Computed values

compound  case  theory  remark  share of the named motion in the band [%]
Q³ α-cristobalite SiO2(101) surface (4.9 SiOH nm⁻²)  band of the skeletal bend at C bonded to three C and Hf (mixed with the C-C stretch of CH3 bonded to C; 4 modes per cell) at the reacting site after the step O-H* + Hf(MeCp)2Me(OMe) → O-Hf(MeCp)2(OMe)* + CH4, 1.6 nm² cell  r²SCAN+rVV10  the product may have lower forms  48
Si(001)-2×1 surface without adsorbates  band of the rock of GeH3 bonded to Si (mixed with the motion of the slab's own bonds; 2 modes per cell) at the reacting site after the step GeH4(g) → GeH3* + H* (at the two atoms of one dimer (bare Si and bare Si)), 2.4 nm² cell  r²SCAN+rVV10  the product may have lower forms  78
hydroxylated monoclinic HfO2(-111), with 2.3 terminal OH and 2.3 bridging OH per nm²  band of the skeletal bend at Hf bonded to seven O (mixed with the skeletal bend at Mo bonded to Cl and four O; 3 modes per cell) at the reacting site after the step O-H* + MoO2Cl2 → O-MoO2Cl* + HCl, 1.3 nm² cell  r²SCAN+rVV10  the product may have lower forms; less sure, as it couples to atoms that were held  46
hydroxylated α-Al2O3(0001) surface with 15.3 bridging OH groups per nm²  band of the bend of OH bonded to two Al (mixed with the bend of OH bonded to two Al and Hf; the 2nd highest in wavenumber of 4 such; 2 modes per cell) at the reacting site after the step O-H* + O-HfCl3* → (O)2HfCl2* + HCl (earlier: HfCl4 binds at O-H and loses Cl as HCl), 1.4 nm² cell  r²SCAN+rVV10  the product may have lower forms  74
β-Si3N4(0001) covered with NH2 (6.0 nm⁻²) and NH (6.0 nm⁻²)  band of the symmetric Mo-Cl stretch of Cl bonded to Mo (one mode per cell) at the reacting site after the step N-H* + MoCl5 → N-MoCl4* + HCl, 1.5 nm² cell  r²SCAN+rVV10  the product may have lower forms; less sure, as it couples to atoms that were held  75
bare AlN(10-10)  band of the rock of CH3 bonded to Si (the highest in wavenumber of 3 such; one mode per cell) at the reacting site after the step SiMe3(NMe2) → SiMe3* + NMe2*, 0.9 nm² cell  r²SCAN+rVV10  the product may have lower forms  59
clean Mo(110) surface  band of the up-and-down vibration of H bonded to three Mo (mixed with the in-plane vibration of H bonded to three Mo; one mode per cell) at the reacting site after the step EtSH → SEt* + H* (EtSH dissociates at a bond to H), 1.1 nm² cell  r²SCAN+rVV10  the product may have lower forms  49
clean Si0.75Ge0.25(001)-2×1  band of the symmetric stretch of H bonded to two Si (one mode per cell) at the reacting site after the step Si2H6(g) → Si2H5* + H* (at the two atoms of one dimer (bare Si and bare Si)), 2.4 nm² cell  r²SCAN+rVV10  the product may have lower forms  70